amorphous SiO2 with 4.1 OH per nm², reaction O-H* + Ru(chd)(CO)3 → O-Ru(CO)3(chd·H)* (Ru(chd)(CO)3 = tricarbonyl(1,3-cyclohexadiene)ruthenium) at a full inhibitor layer of butylphosphonic acid (bound by BuPO3H2 + OH* → PC4H10O3* + H2O; 3.4 per nm²), 1.45 nm² cell, gas at 10 Pa / transition-state theory on rev-vdW-DF2//r2SCAN+rVV10 (remark: not checked against measurements; from a constrained structure, not a true saddle; one patch of a glass that a learned potential made; the final products' energy is unknown; the slab has a lower form; with estimated vibrations) / log10 of the site-normalised net rate (s⁻¹) at 150 °C, parallel reactions not considered -58.0 / log10 of the site-normalised net rate (s⁻¹) at 250 °C, parallel reactions not considered -47.3 / log10 of the site-normalised net rate (s⁻¹) at 350 °C, parallel reactions not considered -39.9
amorphous HfO2 with 6.7 OH/nm², reaction C4H12NOSi* + H2O → C4H13NOSi + OH* at a full inhibitor layer of bis(dimethylamino)dimethylsilane (bound by SiMe2(NMe2)2 + H* → SiC4H12N* + C2H7N; 1.7 per nm²), 1.19 nm² cell, gas at 10 Pa / transition-state theory on r2SCAN+rVV10 (remark: this method missed its lab check on layers' densities and losses; one patch of a glass that a learned potential made) / log10 of the site-normalised net rate (s⁻¹) at 150 °C, parallel reactions not considered -4.0 / log10 of the site-normalised net rate (s⁻¹) at 250 °C, parallel reactions not considered -1.9 / log10 of the site-normalised net rate (s⁻¹) at 350 °C, parallel reactions not considered -0.4 / log10 of the site-normalised net rate (s⁻¹) at 450 °C, parallel reactions not considered 0.6
a-Si3N4 with 4.3 NH2/nm² and 4.3 NH/nm², reaction AcOH → OAc* + H* (by O-H scission, opening one of the surface's Si-N bonds; AcOH = acetic acid), 1.16 nm² cell, gas at 10 Pa / transition-state theory on r2SCAN+rVV10 (remark: this method missed its lab check on sticking probabilities; its edge-sharing tetrahedra may be unusually reactive; one patch of a glass that a learned potential made; the product can fall back, so it assumes a further step that takes 1 s; the slab has a lower form; with estimated vibrations) / log10 of the site-normalised net rate (s⁻¹) at 150 °C, parallel reactions not considered 1.0 / log10 of the site-normalised net rate (s⁻¹) at 250 °C, parallel reactions not considered -1.9 / log10 of the site-normalised net rate (s⁻¹) at 350 °C, parallel reactions not considered -3.8 / log10 of the site-normalised net rate (s⁻¹) at 450 °C, parallel reactions not considered -5.2
amorphous Al2O3 with 7.2 OH/nm², reaction Mo(CO)6 → Mo(CO)5* + CO at a full inhibitor layer of ethanol (bound by EtOH + OH* → C2H5O* + H2O; 5.4 per nm²), less one molecule per cell,, 1.11 nm² cell, gas at 10 Pa / transition-state theory on r2SCAN+rVV10 (remark: not checked against measurements; an unconfirmed saddle; one patch of a glass that a learned potential made; the separated products may be too high; the slab has a lower form; with estimated vibrations) / log10 of the site-normalised net rate (s⁻¹) at 150 °C, parallel reactions not considered -31.4 / log10 of the site-normalised net rate (s⁻¹) at 250 °C, parallel reactions not considered -25.5 / log10 of the site-normalised net rate (s⁻¹) at 350 °C, parallel reactions not considered -21.4
AlN(0001), with NH2 on three in four of the top Al atoms and NH3 on the rest, carrying the product of N-H* + Mo(NtBu)2(NMe2)2 → N-Mo(NtBu)2(NMe2)* + HNMe2, reaction Mo(NtBu)2(NMe2)* + H2 → MoH(NtBu)(NHtBu)(NMe2)*, 1.00 nm² cell, gas at 10 Pa / transition-state theory on r2SCAN+rVV10 (remark: not checked against measurements; the polar slab has an unscreened field; the precursor's own reaction is doubtful; the product can fall back, so it assumes a further step that takes 1 s; with estimated vibrations) / log10 of the site-normalised net rate (s⁻¹) at 150 °C, parallel reactions not considered -19.6 / log10 of the site-normalised net rate (s⁻¹) at 250 °C, parallel reactions not considered -18.1 / log10 of the site-normalised net rate (s⁻¹) at 350 °C, parallel reactions not considered -17.1 / log10 of the site-normalised net rate (s⁻¹) at 450 °C, parallel reactions not considered -16.3
bare W(110), reaction MoOF4 → MoF4* + O* at a full inhibitor layer of bis(dimethylamino)dimethylsilane (bound by SiMe2(NMe2)2 → SiC4H12N* + C2H6N*; 1.3 per nm²), less one molecule per cell,, 1.48 nm² cell, gas at 10 Pa / transition-state theory on optB88-vdW//r2SCAN+rVV10 (remark: not checked against measurements; with estimated vibrations) / log10 of the site-normalised net rate (s⁻¹) at 250 °C, parallel reactions not considered 4.2 / log10 of the site-normalised net rate (s⁻¹) at 400 °C, parallel reactions not considered 4.2 / log10 of the site-normalised net rate (s⁻¹) at 550 °C, parallel reactions not considered 4.1
clean ruthenium (0001) surface, reaction RuO4 → RuO3* + O* at a full inhibitor layer of HCOOH (bound by HCOOH → CHO2* + ½ H2; 7.6 per nm²), 1.57 nm² cell, gas at 10 Pa / transition-state theory on rev-vdW-DF2//r2SCAN+rVV10 (remark: not checked against measurements; from a constrained structure, not a true saddle; other bonds change too; the product can fall back, so it assumes a further step that takes 1 s; the top may be a constrained point on the way into the layer; with estimated vibrations) / log10 of the site-normalised net rate (s⁻¹) at 150 °C, parallel reactions not considered -8.2 / log10 of the site-normalised net rate (s⁻¹) at 250 °C, parallel reactions not considered -9.1 / log10 of the site-normalised net rate (s⁻¹) at 350 °C, parallel reactions not considered -9.7
clean copper (111) surface, reaction Hf(OiPr)4 → Hf(OiPr)3* + OiPr* (Hf(OiPr)4 = tetraisopropoxohafnium), 1.48 nm² cell, gas at 10 Pa / transition-state theory on r2SCAN+rVV10 (remark: this method missed its lab check on sticking probabilities; the product can fall back, so it assumes a further step that takes 1 s) / log10 of the site-normalised net rate (s⁻¹) at 150 °C, parallel reactions not considered -2.6 / log10 of the site-normalised net rate (s⁻¹) at 250 °C, parallel reactions not considered -2.1 / log10 of the site-normalised net rate (s⁻¹) at 350 °C, parallel reactions not considered -1.9 / log10 of the site-normalised net rate (s⁻¹) at 450 °C, parallel reactions not considered -3.5
clean platinum (111) surface, reaction Ru(tmm)(CO)3 → Ru(tmm)(CO)2* + CO* (Ru(tmm)(CO)3 = tricarbonyl(trimethylenemethane)ruthenium) at a full inhibitor layer of acetylacetone (enol) (bound by Hacac → C5H7O2* + ½ H2; 2.4 per nm²), 1.67 nm² cell, gas at 10 Pa / transition-state theory on optB88-vdW//r2SCAN+rVV10 (remark: not checked against measurements; a higher saddle may lie on the way; from a constrained structure, not a true saddle; with estimated vibrations) / log10 of the site-normalised net rate (s⁻¹) at 150 °C, parallel reactions not considered -27.8 / log10 of the site-normalised net rate (s⁻¹) at 250 °C, parallel reactions not considered -22.9 / log10 of the site-normalised net rate (s⁻¹) at 350 °C, parallel reactions not considered -19.5
bare TiN(100) surface, reaction Mo(NMe2)4 → C8H23MoN4* + H* (by C-H scission, on the surface's metal atoms; Mo(NMe2)4 = tetrakis(dimethylamido)molybdenum) at a full inhibitor layer of bis(dimethylamino)dimethylsilane (bound by SiMe2(NMe2)2 → SiC4H12N* + C2H6N*; 1.1 per nm²), less one molecule per cell,, 1.78 nm² cell, gas at 10 Pa / transition-state theory on rev-vdW-DF2//r2SCAN+rVV10 (remark: not checked against measurements; with estimated vibrations) / log10 of the site-normalised net rate (s⁻¹) at 150 °C, parallel reactions not considered -13.0 / log10 of the site-normalised net rate (s⁻¹) at 250 °C, parallel reactions not considered -8.0 / log10 of the site-normalised net rate (s⁻¹) at 350 °C, parallel reactions not considered -4.7
clean molybdenum (110) surface, reaction MoO2Cl2 → MoO2Cl* + Cl* at a full inhibitor layer of diethyl sulfide (bound by Et2S → C2H5S* + C2H5*; 2.6 per nm²), 1.54 nm² cell, gas at 10 Pa / transition-state theory on rev-vdW-DF2//r2SCAN+rVV10 (remark: not checked against measurements; the inhibitors move aside, over an unknown barrier; the product can fall back, so it assumes a further step that takes 1 s; with estimated vibrations) / log10 of the site-normalised net rate (s⁻¹) at 250 °C, parallel reactions not considered -5.3 / log10 of the site-normalised net rate (s⁻¹) at 400 °C, parallel reactions not considered -4.1 / log10 of the site-normalised net rate (s⁻¹) at 550 °C, parallel reactions not considered -3.4
hydroxylated m-ZrO2(-111) with 4.5 bridging OH/nm², reaction O-H* + RuCp2 → O-Ru(C5H5)* + CpH (RuCp2 = bis(cyclopentadienyl)ruthenium), 1.33 nm² cell, gas at 10 Pa / transition-state theory on ωB97M-V//r2SCAN+rVV10 (remark: r2SCAN+rVV10 missed its lab check on sticking probabilities; an upper limit) / log10 of the site-normalised net rate (s⁻¹) at 150 °C, parallel reactions not considered -17.5 / log10 of the site-normalised net rate (s⁻¹) at 250 °C, parallel reactions not considered -14.2 / log10 of the site-normalised net rate (s⁻¹) at 350 °C, parallel reactions not considered -12.0 / log10 of the site-normalised net rate (s⁻¹) at 450 °C, parallel reactions not considered -10.4